When Sb-doped β-Ga₂O₃ (C2/m, 4.17% of Ga sites substituted, 1.6×10²¹ cm⁻³) (neutral impurity under periodic boundary conditions, site surrounded by 6 O, site-symmetry group m (C_s), cell held at the undoped r2SCAN lattice, without spin-orbit coupling) is calculated with HSE06 on r2SCAN geometries (remark: not checked against measurements; another form is close in energy, and other methods may prefer it), the E_v(doped) − E_v(undoped) for the lowest sublevel of the split edge is -0.060 eV, the spectral weight carried by the lowest component of the split valence band maximum is 15 %, the valence band edge shift due to doping (second split component from the bottom) is -0.013 eV and the SW of the 2nd-lowest VBM sublevel is 78 %. When InP (space group F-43m) doped with Bi to 1.2×10²¹ cm⁻³ (6.25% substitution of P) (non-SOC calculation, ordered array of charge-neutral dopants, undoped r2SCAN+rVV10 cell parameters) is calculated with HSE06 on r2SCAN geometries (remark: not checked against measurements), the E_v(doped) − E_v(undoped) for the lowest sublevel of the split edge is -0.692 eV, the spectral weight carried by the lowest component of the split valence band maximum is 13 %, the valence band edge shift due to doping (second split component from the bottom) is 0.207 eV and the SW of the 2nd-lowest VBM sublevel is 85 %.